r²SCAN with HSE06 band edges run on Zn4Se3S [R3m], Se on Zn's site, site 3a at 0 0 0 (remark: further charges may be stable) finished: number of unpaired electrons (q = +2) = 0.00, number of unpaired electrons (q = +1) = 1, number of unpaired electrons (q = 0) = 0.00, number of unpaired electrons (q = -2) = 0.00
r²SCAN+rVV10 with HSE06 band edges run on Te2SeO7 [Pmn21], Mn substitutional on Te (remark: further charges may be stable) finished: number of unpaired electrons (q = 0) = 3, number of unpaired electrons (q = -1) = 4, number of unpaired electrons (q = -2) = 3, number of unpaired electrons (q = -3) = 2
r²SCAN+rVV10 with HSE06 band edges run on Mg3Se2S [Cc], missing Se atom, site 4a: 0.38 0.08 0.13 finished: number of unpaired electrons (q = +2) = 0.00, number of unpaired electrons (q = +1) = 1, number of unpaired electrons (q = 0) = 0.00, number of unpaired electrons (q = -1) = 1
r²SCAN+rVV10 with HSE06 band edges run on WMoS4 [Amm2], missing W atom (remark: further charges may be stable) finished: number of unpaired electrons (q = 0) = 0.00, number of unpaired electrons (q = -1) = 1, number of unpaired electrons (q = -2) = 2, number of unpaired electrons (q = -3) = 1
r²SCAN with HSE06 band edges run on Ga3AlO6 [P-1], interstitial Ga finished: number of unpaired electrons (q = +3) = 0.00, number of unpaired electrons (q = +2) = 1, number of unpaired electrons (q = +1) = 0.00
r²SCAN with HSE06 band edges run on Ag2GaBO4 [I-4], missing B atom finished: number of unpaired electrons (q = 0) = 1, number of unpaired electrons (q = -1) = 0.00
r²SCAN with HSE06 band edges run on B-Ta2O5, interstitial Mg (remark: further charges may be stable) finished: number of unpaired electrons (q = +2) = 0.00, number of unpaired electrons (q = +1) = 1
r²SCAN+rVV10 with HSE06 band edges run on NaP15 [P-1], S substitutional on P, Wyckoff site 2i, x = 0.11, y = 0.91, z = 0.35 finished: number of unpaired electrons (q = +1) = 0.00, number of unpaired electrons (q = 0) = 1, number of unpaired electrons (q = -1) = 0.00
r²SCAN with HSE06 band edges run on Rb2NaAl6F21 [C2], Mg substitutional on Na (remark: further charges may be stable; By its imaginary polar vibration the perfect crystal would distort at 0 K, and these numbers are for the undistorted form) finished: number of unpaired electrons (q = +1) = 0.00, number of unpaired electrons (q = 0) = 1
r²SCAN with HSE06 band edges run on Na3SbO3 [I-43m], antisite Na on the Sb sublattice (remark: further charges may be stable) finished: number of unpaired electrons (q = 0) = 2, number of unpaired electrons (q = -1) = 1, number of unpaired electrons (q = -2) = 0.00
r²SCAN with HSE06 band edges run on Ca2MgO3 [P-3m1], native O interstitial (remark: further charges may be stable) finished: number of unpaired electrons (q = +1) = 1, number of unpaired electrons (q = 0) = 0.00, number of unpaired electrons (q = -2) = 0.00
r²SCAN with HSE06 band edges run on Ag2MgSiSe3S [Cm], N on Se's site, site 4b at 0.11 0.23 0.71 finished: number of unpaired electrons (q = 0) = 1, number of unpaired electrons (q = -1) = 0.00
r²SCAN with HSE06 band edges run on β-Li3TaO4 [C2/c], Ti on Ta's site (remark: further charges may be stable) finished: number of unpaired electrons (q = +1) = 0.00, number of unpaired electrons (q = 0) = 1, number of unpaired electrons (q = -1) = 0.00, number of unpaired electrons (q = -2) = 1
r²SCAN with HSE06 band edges run on Suzuki phase Na6CdCl8, Mg substitutional on Na (remark: further charges may be stable) finished: number of unpaired electrons (q = +1) = 0.00, number of unpaired electrons (q = 0) = 1
r²SCAN with HSE06 band edges run on CoSbS3 [Pnma], Ni substitutional on Sb finished: number of unpaired electrons (q = 0) = 1, number of unpaired electrons (q = -1) = 2, number of unpaired electrons (q = -2) = 1
r²SCAN with HSE06 band edges run on AgCuHgSiSe4 [I-4], missing Hg atom (remark: further charges may be stable) finished: number of unpaired electrons (q = -1) = 1, number of unpaired electrons (q = -2) = 0.00